{"compound": "a free-standing (-111) film of 6 cation layers cut from monoclinic (P21/c) HfO2", "system": "bare, doped with 2 N for O and 1 O vacancy per 44 Å² cell, dopants in the second cation layer", "method": "one-shot HSE06 on r²SCAN+rVV10 orbitals and geometries", "remark": "the same calculation in r2SCAN+rVV10 missed its lab check; includes a move of the O vacancy to the surface", "segregation energy from the film's middle (negative if favorable) [eV per N]": -0.412}